DFT results

The (100) surface of NpOSe in P4/nmm (9.5 Å film) was studied in PBEsol, where its mean distance to the nearest neighbour equals 2.431 Å, its distance between the film's outermost nuclei equals 8.419 Å and its shortest distance between two atoms equals 2.116 Å. Mn$_{3}$Nb$_{2}$Ge in R-3m was studied in PBEsol, where its bulk modulus equals 231 GPa. Within PBEsol, Ga$_{3}$Cu$_{8}$Ca$_{3}$ in P-1 is found to have a lattice constant a of 4.183 Å, a lattice constant b of 7.744 Å and a lattice constant c of 7.902 Å. The (110) surface of SrWGaO5 in C2/c (10.3 Å film) was studied in r2SCAN, where its density of states within about 0.2 eV of the Fermi level equals 0.266 states/eV per atom.